DFT results

We ran r2SCAN meta-GGA on TaNb3Ga4 (Cm) and found that its atomic volume is 16.4 Å³/atom. When AuAgIn₄ (P4/mmm, No. 123) is calculated with HSEsol, the density of states within about 0.2 eV of the Fermi energy is 0.304 states/eV per atom. When Li₃Sc₃Ag₃Al₂Ga (Imm2, No. 44) is calculated with mTASK, the theoretical VBM–CBM gap is 0.31 eV. We ran HSE06 hybrid DFT on Ga₃AlN₃As (Pm, No. 6) (+2.4% isotropic strain within the (001) plane) and found that its E(ε) − E(0) is 13.71 meV/atom and its mean in-plane normal stress in the tension-positive convention is 6.593 GPa. When BaLu2As2 (I4/mmm) is calculated with HSE06 hybrid DFT, the atomic volume is 29.5 Å³/atom. When HfNb₂TaC₄ (Pmm2, No. 25) is calculated with OFR2, the theoretical VBM–CBM gap is 0.00 eV. We ran r2SCAN meta-GGA on Ta₃Mo₅ (Amm2, No. 38) and found that its density of states within about 0.2 eV of the Fermi energy is 0.525 states/eV per atom. We ran r2SCAN meta-GGA on PdAl₂ (P-62m, No. 189) and found that its density of states within about 0.2 eV of the Fermi energy is 0.314 states/eV per atom and its relative total energy (Fm-3m phase taken as zero) is 40.88 meV/atom. When tungsten mononitride (P6₃/mmc, No. 194) is calculated with MS-PBEl, the density of states within about 0.2 eV of the Fermi energy is 0.387 states/eV per atom and the Fermi-surface average of v_F is 8.231 10⁵ m/s. When Rb2ZrCl6 (R-3) (+1.2% biaxial strain in the (11-20) plane) is calculated with HSEsol, the theoretical VBM–CBM gap is 4.78 eV. When BaLiSi (P6₃/mmc, No. 194) is calculated with r2SCAN meta-GGA, the atomic volume is 29.1 Å³/atom. When spinel titanium disulfide is calculated with DFT (PBEsol), the formation energy is -1.34 eV atom⁻¹. In the lab, TiS2 (α, P-3m1) shows a formation enthalpy of -97.3 kcal/mol (298 K).